DFT results

Crystal  Space group  Method  Remark  Net magnetic moment [μB/atom]
monoclinic CuNbTe<sub>2</sub>  P2<sub>1</sub>/m  optB86b-vdW  -  0.00
monoclinic MnTi<sub>2</sub>O<sub>2</sub>(PO<sub>4</sub>)<sub>2</sub>  P2<sub>1</sub>/c  r2SCAN+U  the magnetic order is undecided  0.33
trigonal NiAsO<sub>3</sub>  P-31m  r2SCAN meta-GGA  -  0.00
monoclinic Sb<sub>3</sub>Te<sub>2</sub>S<sub>2</sub>  C2/m  r2SCAN+rVV10  -  0.00
orthorhombic Sc<sub>3</sub>Fe<sub>2</sub>Si<sub>3</sub>  Cmcm  r2SCAN meta-GGA  -  0.00
tetragonal PuNi<sub>2</sub>Ge<sub>2</sub>  P4/nmm  r2SCAN meta-GGA  -  0.00
orthorhombic SrCaGe  Pnma  r2SCAN meta-GGA  -  0.00
orthorhombic CaMnGeO<sub>4</sub>  Pnma  r2SCAN+U  -  0.00
yavapaiite-type BaZr(PO<sub>4</sub>)<sub>2</sub>  -  r2SCAN+rVV10  -  0.00
cubic Lu<sub>3</sub>ZrO  Pm-3m  r2SCAN+rVV10  -  0.00
rhombohedral KLaSe<sub>2</sub>  R-3m  r2SCAN meta-GGA  -  0.00
TaNi9Sb2  P4/mmm  r2SCAN meta-GGA  the magnetic order is undecided  0.00
GaAl3As4  P-43m  r2SCAN meta-GGA  -  0.00
monoclinic Cd<sub>3</sub>(PO<sub>4</sub>)<sub>2</sub>  P2<sub>1</sub>/c  r2SCAN+rVV10  -  0.00
orthorhombic TiNb<sub>3</sub>C<sub>4</sub>  Cmmm  DFT (PBEsol)  -  0.00
orthorhombic Sc<sub>2</sub>Ni<sub>2</sub>Ge<sub>3</sub>  Cmcm  r2SCAN meta-GGA  -  0.00
trigonal MgCdSeS  P3m1  r2SCAN meta-GGA  -  0.00
monoclinic Na<sub>4</sub>P<sub>2</sub>S<sub>6</sub>  C2/m  HSE06 hybrid DFT  -  0.00
orthorhombic Y<sub>2</sub>Ni<sub>3</sub>  Cmce  r2SCAN meta-GGA  -  0.00
CaO  Pm-3m  r2SCAN+rVV10  -  0.00
cubic LiTl(CN)<sub>4</sub>  P-43m  HSE06 hybrid DFT  -  0.00
orthorhombic PbB<sub>2</sub>Se<sub>4</sub>  Pmna  HSE06 hybrid DFT  -  0.00
hexagonal ErGaO<sub>3</sub>  -  r2SCANh  4f moments left out  0.00
trigonal WAlSi  P3<sub>2</sub>12  r2SCAN meta-GGA  -  0.00